Formula  Space group  System  Functional  Remark  Result
rhombohedral Ba2BiTaO6  -  (10-10) plane strained biaxially by +2.4%, remaining dimensions unchanged  DFT-PBEsol  doubtful: the cells may differ in a second way, such as a distortion that only some of them made, so their differences needn't come from the stated change  energy relative to the unstrained cell 13.93 meV/atom; mean in-plane stress, positive in tension 6.188 GPa
orthorhombic Sb2O3  #56  biaxially strained by +4.5% in the (001) plane  MACE-MPA-0 (machine-learned potential)  -  energy relative to the unstrained cell 11.29 meV/atom; mean in-plane stress, positive in tension 1.820 GPa
rhombohedral CsGeBr3  -  (0001) plane strained biaxially by +2%, remaining dimensions unchanged  PET-OMAD-S (machine-learned potential)  -  energy relative to the unstrained cell 2.625 meV/atom; mean in-plane stress, positive in tension 0.587 GPa
ScInNb2O8  P2  +3% shear strain between [001] and [010]  MACE-MPA-0 (machine-learned potential)  -  energy relative to the unstrained cell 2.086 meV/atom; shear stress 1.796 GPa
TaNbP2  Pmm2  -3% biaxial strain in the (001) plane, other dimensions held  PET-OMAD-S (machine-learned potential)  -  energy relative to the unstrained cell 45.06 meV/atom; mean in-plane stress, positive in tension -16.64 GPa
orthorhombic Ba2FeNbO6  #38  (001) plane strained biaxially by +1.6%, remaining dimensions unchanged  SevenNet-0 (machine-learned potential)  -  energy relative to the unstrained cell 6.244 meV/atom; mean in-plane stress, positive in tension 4.255 GPa
rhombohedral C  #166  (0001) plane strained biaxially by +2%, remaining dimensions unchanged  DFT (LDA)  -  energy relative to the unstrained cell 26.43 meV/atom; mean in-plane stress, positive in tension 23.00 GPa
tetragonal K2MgH4  #139  biaxially strained by +1.2% in the (001) plane  SevenNet-0 (machine-learned potential)  -  energy relative to the unstrained cell 0.838 meV/atom; mean in-plane stress, positive in tension 0.693 GPa
trigonal ScGe2SbTe5  #156  biaxially strained by +0.5% in the (0001) plane  rev-vdW-DF2  -  energy relative to the unstrained cell 0.380 meV/atom; mean in-plane stress, positive in tension 0.385 GPa
tetragonal RuIrGeSi  #99  biaxially strained by -1% in the (001) plane  SevenNet-l3i5 (machine-learned potential)  -  energy relative to the unstrained cell 2.149 meV/atom; mean in-plane stress, positive in tension -2.446 GPa
MoWS2Te2  P-6m2  +0.75% biaxial strain in the (0001) plane  MACE-MPA-0+D3(BJ) (machine-learned potential)  -  energy relative to the unstrained cell 1.245 meV/atom; mean in-plane stress, positive in tension 1.257 GPa
cubic Cs2AgSbCl6  -  (110) plane strained biaxially by +2%, remaining dimensions unchanged  PET-OMAD-S+D3(BJ) (machine-learned potential)  -  energy relative to the unstrained cell 4.941 meV/atom; mean in-plane stress, positive in tension 1.314 GPa
L12-ordered Fe3Pt  -  biaxially strained by +1.2% in the (001) plane  MACE-MPA-0 (machine-learned potential)  -  energy relative to the unstrained cell 0.617 meV/atom; mean in-plane stress, positive in tension 0.514 GPa
FeSi-type OsSi  #198  biaxially strained by +1% in the (111) plane  DFT-PBE  -  energy relative to the unstrained cell 3.871 meV/atom; mean in-plane stress, positive in tension 4.470 GPa
TaWMo2P4  Pmm2  -1.6% biaxial strain in the (001) plane  PET-OMat-S (machine-learned potential)  -  energy relative to the unstrained cell 10.91 meV/atom; mean in-plane stress, positive in tension -7.508 GPa
PbO  -  sheet, +1.5% biaxial strain in its plane  r²SCAN+rVV10+SOC  -  energy relative to the unstrained cell 3.485 meV/atom; mean in-plane stress, positive in tension 0.932 N/m
trigonal TiCoNiSi6  #156  -1% uniaxial strain parallel to [1-100]  DFT-PBEsol  -  energy relative to the unstrained cell 0.576 meV/atom; uniaxial stress, positive in tension -1.469 GPa
WO3  Pm-3m  -2% biaxial strain in the (110) plane  DFT-PBEsol  -  energy relative to the unstrained cell 16.28 meV/atom; mean in-plane stress, positive in tension -9.765 GPa
orthorhombic MgFeO2  #47  biaxially strained by -0.5% in the (001) plane  MACE-MPA-0 (machine-learned potential)  doubtful  energy relative to the unstrained cell 0.269 meV/atom; mean in-plane stress, positive in tension -0.834 GPa
MgO  -  +1.5% uniaxial strain parallel to [111]  rigid-ion Morse (force field)  -  energy relative to the unstrained cell 1.751 meV/atom; uniaxial stress, positive in tension 3.958 GPa
akimotoite (MgSiO3)  -  biaxially strained by -1% in the (0001) plane  DFT-PBE  -  energy relative to the unstrained cell 3.204 meV/atom; mean in-plane stress, positive in tension -5.418 GPa
TiO2-II  #60  +1.6% uniaxial strain parallel to [001]  Buckingham (force field)  -  energy relative to the unstrained cell 2.162 meV/atom; uniaxial stress, positive in tension 4.324 GPa
monoclinic Hf3ZrS6Se2  #8  (100) plane strained biaxially by +2.4%, remaining dimensions unchanged  PBE+D3(BJ)  -  energy relative to the unstrained cell 11.61 meV/atom; mean in-plane stress, positive in tension 3.484 GPa
trigonal Li3LaBi2  #164  biaxially strained by +2% in the (0001) plane  DFT-PBEsol  -  energy relative to the unstrained cell 4.651 meV/atom; mean in-plane stress, positive in tension 1.663 GPa